First-principles data

MgNb2S4(001) surface (space group Pnnm), d_slab = 8.4 Å by r2SCAN+rVV10 → EA 4.2 eV